| Crystal | Space group | Case | Functional | Result |
|---|---|---|---|---|
| HfNbSe2Te2 | C2/m, monoclinic | - | r2SCAN+rVV10 | a-axis lattice constant 14.63 Å; b-axis lattice constant 3.689 Å; c lattice constant 6.455 Å; mass density 7.191 g/cm^3; mean nearest-neighbor separation 2.695 Å; conventional unit-cell parameter β 114.9 degrees |
| ZrTi3Co2Ni2Ge4 | Pm, monoclinic | at 1.5 GPa | HSE06 | calculated E_gap 0.0 eV |
| Fe-Co-Ni compound Fe2CoNi | P-6m2, hexagonal | - | MACE-MPA-0 (machine-learned potential) | bulk modulus 144 GPa |
| Sc2Si4O11 | P-1 | at 6 GPa | r2SCAN+D3(BJ) | first-shell O bond distance (max.) 1.807 Å; dilatation ΔV/V -9.700 % |
| In2Al2PAs3 | Cmm2, orthorhombic | - | HSE06 | calculated direct band gap 1.689 eV |
| Mg2In2S3Te2 | P-3m1, trigonal | - | HSE12 | calculated direct band gap 2.644 eV |
| ruthenium niobium carbide Ru2Nb2C3 | C2/m, monoclinic | +2% biaxial strain in the (010) plane | PET-OMat-S (machine-learned potential) | average volume per atom 12 Å³/atom |
| Hf-Fe-In compound Hf3Fe4In | R-3m, rhombohedral | - | vdW-DF2 | average volume per atom 16 Å³/atom |